DFT results

| formula | system | theory | remark | result |
|---|---|---|---|---|
| the gas-phase ligand exchange MoO2Cl2 + SiH(CH3)3 → MoH(O)2Cl + SiCl(CH3)3 | - | r2SCAN-D4//ωB97X-D3(BJ) | not checked against measurements | activation enthalpy at 298 K (from separated reactants, singlet path) 75.6 kJ/mol |
| copper in place of an niobium atom in amorphous NbN | averaged over sites | RPBE on r2SCAN geometries | not checked against measurements; a learned potential made the glass; some hops differ from the host atom's; only 2 sites gave a value; sites were chosen for an easy hop of the host's atom | binding energy to a neighbouring Nb vacancy (positive if they attract) 0.09 eV |